Task: estimate the ωB97M-V/C-PCM//B3LYP-D4 result for Si–O bond cleavage in SiH3-OH via acid hydrolysis with H3O⁺ in water (associative attack at 1 molar etchant, with 3 more water molecules included explicitly) (remark: this method missed its lab check; in ωB97M-V/SMD it lies below a neighboring minimum, so is no barrier from that side; probably too high, as the hydronium must stay beside the bond).
Answer: Gibbs energy of the first transition state relative to the separated reactants (Si-O forms and H transfer, 25 °C) 36.4 kJ/mol and Gibbs energy of the second transition state relative to the separated reactants (Si-O breaks and H transfer, 25 °C) 41.3 kJ/mol

Task: estimate the r2SCAN with semicore states result for an In atom (bonded to 4 O at 2.03 to 2.16 Å) in amorphous indium zinc oxide with an atomic In:Zn ratio of 5:1 (no defects, quench #4) (remark: such values missed their lab check, which had only other elements; a learned potential made the glass).
Answer: quadrupole coupling C_Q of ¹¹⁵In 274 MHz

Q: What does HSE06 give for the complex formed by Al-site Ge and Al-site Ca in corundum (Al2O3) (charge +2, spin 1, about C1 symmetry, nucleus: O with 4 Al at 1.88 to 2.15 Å and 1 O at 2.13 Å, 7.14 Å from the atom with the most spin)?
A: The principal ¹⁷O hyperfine value (smallest in size) is 10.6 MHz, the principal ¹⁷O hyperfine value (middle in size) is 10.7 MHz, the principal ¹⁷O hyperfine value (largest in size) is -109 MHz and the core-polarization part of the isotropic ¹⁷O hyperfine coupling is 33.4 MHz.

Q: What does HSE06 on r2SCAN+rVV10 geometries give for NaCl-type GaN with 4.17% Sr and 4.17% Si substitution on the cation sublattice (fully relaxed Ga44Sr2Si2N48 supercell, one special quasi-random structure) (remark: the same calculation in r2SCAN+rVV10 missed its lab check)?
A: The energy relative to the wurtzite phase is 909.0 meV per formula unit.

Q: What does rev-vdW-DF2 give for MoO2Br2* dissociation to MoOBr2* + O* over Si-precovered, Si-terminated Mo3Si(110) (8.9 adatoms/nm²) (lateral cell area: 1.35 nm²)?
A: The Mo-O distance in the transition state (breaking bond) is 3.33 Å, the magnitude of the transition state's imaginary frequency (rigid slab) is 35 cm-1, the net Bader charge on the adsorbate in the transition state is -2.65 e and the zero-point correction to the forward barrier is -0.01 eV.

Task: estimate the harmonic transition-state theory on r2SCAN+rVV10//rev-vdW-DF2 result for the reaction SiH3N(CH3)2* → N(CH3)2* + SiH3* on Co/Si-terminated CoSi(100) precovered with 0.6 iPr-dad per nm² (1.56 nm² cell, iPr-dad: 1,4-diisopropyl-1,4-diazabutadiene) (remark: the same calculation in rev-vdW-DF2 missed its lab check on clean surfaces' barriers; it may split as it lands; the energy of spin polarization is rev-vdW-DF2's; only an estimate, as no saddle converged; the slab's lower magnetic state isn't used; may be too fast, as any rise to the separated fragments isn't counted).
Answer: log10 of the forward rate constant in s⁻¹ (200 °C) -0.6, log10 of the forward rate constant in s⁻¹ (300 °C) 1.8 and log10 of the forward rate constant in s⁻¹ (400 °C) 3.6

Q: What does r²SCAN give for heavily sulfur-doped BP (F-43m, 2.7×10²¹ dopant atoms/cm³ on 6.25% of the phosphorus sites) (periodic neutral impurities, r2SCAN lattice of the undoped host) (remark: the same calculation in HSE06 missed its lab check)?
A: The change from spin-orbit coupling in the optical effective mass (undoped host with as many electrons in rigid bands) is 0.0 %.

Task: estimate the r²SCAN result for interstitial Ca at the 90° Shockley partial in Si (space group Fd-3m, No. 227) (Burgers vector 1/6⟨112⟩, line along ⟨110⟩, glide plane (111), core structure: glide set, with the single-period reconstruction, one defect per 15.4 Å of line) (remark: this method missed its lab check; the clean core has a lower form, which was corrected for).
Answer: binding energy to the dislocation (positive if they attract, charge +2) 2.10 eV and binding energy to the dislocation (positive if they attract, charge +1) 2.19 eV

Task: estimate the HSE06 (relaxed in HSE06) result for O-site F in amorphous Ga-Zn mixed oxide ([Ga]:[Zn] = 5:1) (site: O, original bonds: O–Ga 1.81 Å, O–Ga 1.87 Å, O–Ga 1.96 Å) (remark: a learned potential made the glass; not checked against measurements; one site in one model; one of its charges may have a lower form; includes a lasting rearrangement of the glass).
Answer: transition level below conduction band (+1/-1) -0.09 eV

Task: estimate the r2SCAN-D4//ωB97X-D3(BJ) result for the reactant complex of the gas-phase abstraction Mo((CH3)3CN)2Cl2 + CH3 → Mo((CH3)3CN)2Cl + CH3Cl (doublet state) (remark: not checked against measurements).
Answer: enthalpy at 298 K relative to the separated reactants -5.0 kJ/mol

Q: What does ωB97M-V/SMD//B3LYP-D4 give for the aqueous cleavage of the Sn-O bond of Sn(CH3)(OH)2-OSn(OH)2CH3 (a cluster model of a tin-oxo resist) by two HF (microsolvated by 3 additional waters, etchant at 1 mol L⁻¹ with its components already associated, alternative to the lowest-energy path found, new group first adds to the metal) (remark: this method missed its lab check; the metal has fewer neighbors than in many solids, so may react far more easily than its film; the metal may hold too few waters; ωB97M-V's barriers on metals are below measured ones; forms with a further bridge, which can be much lower, were left out)?
A: The Gibbs energy barrier at 25 °C (largest rise from the reactants or any minimum reached first) is 36.0 kJ/mol.

Task: estimate the r2SCAN+rVV10 result for perovskite SrTiO3 with 2 Ca for Sr and 2 Hf for Ti in 8 formula units (one quasi-random cell, stress-free, space group P1, pseudocubic axes a ≤ b ≤ c) (remark: not checked against measurements).
Answer: lattice constant a 3.916 Å, lattice constant b 3.917 Å, lattice constant c 3.956 Å and volume per formula unit 60.68 Å³